Calculations on ClErH₂O₂ (space group P2₁/m, no. 11) with r2SCAN and r2SCAN+rVV10 yield a highest LO frequency of the IR-active modes of 3717 cm⁻¹.
Calculations on ordered ZnSe₀.₈S₀.₂ (space group P3m1, no. 156) with DFT-r2SCAN yield a highest LO frequency of the IR-active modes of 330 cm⁻¹.
Calculations on K₂AlF₅·H₂O (space group Cmcm, no. 63) with DFT-r2SCAN yield a highest LO frequency of the IR-active modes of 3638 cm⁻¹.
Calculations on CaZn2F6 (space group C2/m) with DFT-r2SCAN yield a highest LO frequency of the IR-active modes of 523 cm⁻¹.
With r2SCAN+U and HSE06, we obtain for Li6CoO4 (space group P42/nmc) a highest LO frequency of the IR-active modes of 747 cm⁻¹.
With PBEsol+U, we obtain for iron(II) oxide (FeO) (space group C2/m, no. 12) a highest LO frequency of the IR-active modes of 621 cm⁻¹. Experimentally, FeO (wüstite, Fm-3m) has a zone-centre LO phonon of 530 cm⁻¹ (single crystal, 298 K, approximate; slightly nonstoichiometric wüstite).
Calculations on silver tetrafluoroborate (AgBF₄) (space group Pnma, no. 62) with DFT-r2SCAN yield a highest LO frequency of the IR-active modes of 1174 cm⁻¹.
Calculations on BiIrS (space group P213) with DFT-r2SCAN yield a highest LO frequency of the IR-active modes of 329 cm⁻¹.